{"compound": "W2MoReS8", "space_group": "Pm", "method": "PBE+D3(BJ)", "E_form [eV/atom]": -0.83}
{"compound": "WGeSi", "space_group": "I4mm", "system": "(100) surface plane, 4.9 Å film", "method": "WC", "remark": "doubtful: it includes the strain energy of another functional's geometry", "surface energy [J m-2]": 2.36}
{"compound": "Ga2Al2GeO8", "space_group": "Cm", "system": "V_O× (site 4 of 8), 26-atom cell, from the pure elements", "method": "MACE-MPA-0 (machine-learned potential)", "ΔEf [eV]": 5.50}
{"compound": "TiPtSe2STe", "system": "sheet", "method": "r2SCAN meta-GGA", "remark": "doubtful: it includes the strain energy of another functional's geometry", "E_form [eV/atom]": -0.77}
{"compound": "Na6Cl5Br", "space_group": "C2/m", "system": "V_Na× (next to 1 Br and 5 Cl), 36-atom cell, from the pure elements", "method": "GGA-PBEsol", "ΔEf [eV]": 4.77}
{"compound": "In4AlP3SbAs", "space_group": "Pm", "method": "DFT-LDA", "mean nearest-neighbour (NN) distance of arsenic for a coordination number of 4 [Å]": 2.566, "mean nearest-neighbour (NN) distance of antimony for a coordination number of 4 [Å]": 2.703}
{"compound": "WMoS2Se2", "space_group": "Pm", "system": "sheet, 1 layer", "method": "PET-OMAD-S+D3(BJ) (machine-learned potential)", "cleavage energy [J m-2]": 0.88}
{"compound": "Pb2STe", "space_group": "R-3m", "system": "Bi_Te, 1 in 7", "method": "LAK", "computed largest energy gap near the Fermi level [eV]": 0.733, "computed E_LUMO − E_HOMO [eV]": 0.000}